Calculated properties

Na2ScSbSeS3 [Pm, No. 6]; PET-OMat-S+D3(BJ) (machine-learned potential); formation energy: -1.3 eV per atom
AgAlTe2 [I-42d], Bi substituting for Ag, 1 in 8; HSE06; substitution energy: 2.1 eV
TaNb2VN4 (11-20) [P-6m2, No. 187], 5.8-Å-thick slab; PBEsol (remark: doubtful); net magnetic moment: 0.1 μB per atom
Bi2SSe2 [R3m, No. 160], 2D slab, 3 monolayers; r2SCAN+D3(BJ) (remark: doubtful); ionization potential: 6.4 eV